First-principles data

With HSE, we obtain for CuAl3As2Se2 in P-4m2, #115 a highest principal lattice thermal conductivity at 300 K from the Peierls–Boltzmann equation with the HSE06 hybrid functional of 11.52 W/m-K. With HSE, we obtain for AlVO4 in P-1 (temperature: 300) a highest principal lattice thermal conductivity at 300 K from the Peierls–Boltzmann equation with the HSE06 hybrid functional of 9.69 W/m-K, a Tr(κL)/3 of the isotope-pure crystal at 300 K from the phonon Boltzmann equation with HSE06 of 8.43 W/m-K, a HSE06-BTE ratio of four-phonon to total scattering for heat-conducting modes at T = 300 K of 6.2 %, a cutoff MFP giving half of the total lattice thermal conductivity at 300 K by the BTE with the HSE06 hybrid functional of 68.6 nm, a lattice thermal conductivity κa at 300 K (Boltzmann transport, HSE06 hybrid functional) of 9.26 W/m-K and a BTE-calculated LTC along the b axis at 300 K using HSE06 of 8.50 W/m-K. With HSE, we obtain for Ge(TeO3)2 in P2_1/c, #14 a highest principal lattice thermal conductivity at 300 K from the Peierls–Boltzmann equation with the HSE06 hybrid functional of 10.71 W/m-K. Calculations on MgPt3O6 in Cmmm, #65 with HSE yield a highest principal lattice thermal conductivity at 300 K from the Peierls–Boltzmann equation with the HSE06 hybrid functional of 44.28 W/m-K. With HSE, we obtain for MnSnF6 in R-3, #148 (temperature: 300) (remark: without scattering by spins) a highest principal lattice thermal conductivity at 300 K from the Peierls–Boltzmann equation with the HSE06 hybrid functional of 1.76 W/m-K, a Tr(κL)/3 of the isotope-pure crystal at 300 K from the phonon Boltzmann equation with HSE06 of 1.61 W/m-K, a lattice thermal conductivity κa at 300 K (Boltzmann transport, HSE06 hybrid functional) of 1.54 W/m-K, a BTE-calculated LTC along the b axis at 300 K using HSE06 of 1.54 W/m-K and a κL,c (300 K, BTE, HSE06) of 1.76 W/m-K. With HSE, we obtain for Cr2SiO4 in Fddd, #70 (temperature: 300) (remark: without scattering by spins) a highest principal lattice thermal conductivity at 300 K from the Peierls–Boltzmann equation with the HSE06 hybrid functional of 22.96 W/m-K, a Tr(κL)/3 of the isotope-pure crystal at 300 K from the phonon Boltzmann equation with HSE06 of 14.81 W/m-K, a lattice thermal conductivity κa at 300 K (Boltzmann transport, HSE06 hybrid functional) of 14.81 W/m-K, a BTE-calculated LTC along the b axis at 300 K using HSE06 of 6.39 W/m-K and a κL,c (300 K, BTE, HSE06) of 22.96 W/m-K. Calculations on Ho2TeSe2 in Fddd (temperature: 300) with HSE yield a highest principal lattice thermal conductivity at 300 K from the Peierls–Boltzmann equation with the HSE06 hybrid functional of 2.56 W/m-K, a Tr(κL)/3 of the isotope-pure crystal at 300 K from the phonon Boltzmann equation with HSE06 of 2.44 W/m-K, a HSE06-BTE ratio of four-phonon to total scattering for heat-conducting modes at T = 300 K of 4.4 %, a cutoff MFP giving half of the total lattice thermal conductivity at 300 K by the BTE with the HSE06 hybrid functional of 57.2 nm, a lattice thermal conductivity κa at 300 K (Boltzmann transport, HSE06 hybrid functional) of 2.56 W/m-K and a BTE-calculated LTC along the b axis at 300 K using HSE06 of 2.52 W/m-K. With HSE, we obtain for BiGa2S4 in P4/nnc, #126 a highest principal lattice thermal conductivity at 300 K from the Peierls–Boltzmann equation with the HSE06 hybrid functional of 6.54 W/m-K. When CuInTe2 (I-42d) is measured, the thermal conductivity is 4.9 W/(m K) (chalcopyrite, 300 K). Calculations on CuInTe2 in I-42d, #122 (temperature: 300) with HSE yield a highest principal lattice thermal conductivity at 300 K from the Peierls–Boltzmann equation with the HSE06 hybrid functional of 7.01 W/m-K, a Tr(κL)/3 of the isotope-pure crystal at 300 K from the phonon Boltzmann equation with HSE06 of 6.94 W/m-K, a HSE06-BTE ratio of four-phonon to total scattering for heat-conducting modes at T = 300 K of 16.2 %, a cutoff MFP giving half of the total lattice thermal conductivity at 300 K by the BTE with the HSE06 hybrid functional of 127.4 nm, a lattice thermal conductivity κa at 300 K (Boltzmann transport, HSE06 hybrid functional) of 6.80 W/m-K and a BTE-calculated LTC along the b axis at 300 K using HSE06 of 6.80 W/m-K. With HSE, we obtain for Sc2ZrO5 in Cmc21 a highest principal lattice thermal conductivity at 300 K from the Peierls–Boltzmann equation with the HSE06 hybrid functional of 14.58 W/m-K and a κL enhancement of the isotopically pure crystal over natural abundance at 300 K in HSE06 of 0.51 %. Calculations on Ca2Mg(BO3)2 in C2/m, #12 with HSE yield a highest principal lattice thermal conductivity at 300 K from the Peierls–Boltzmann equation with the HSE06 hybrid functional of 3.27 W/m-K.